Crystal & Case & Functional & Remark & ΔG‡(25 °C, largest rise from reactants or any earlier minimum) [kJ/mol] & log10 of the Eyring rate constant per bond (s⁻¹) at 25 °C and 1 M etchant \\
\hline
aqueous Ge-O scission with H$_{2}$O$_{2}$ as the etching species (no O-O cleavage, Ge(OGeH$_{3}$)$_{2}$(OH)-OGeH$_{3}$ cluster for GeO$_{2}$) & explicit solvation by 3 further H2O, 1 mol dm⁻³ etchant, by an associative mechanism & LC-ωPBE-D3(BJ)/SMD//B3LYP-D4 & this method missed its lab check & 72.7 & 0.1 \\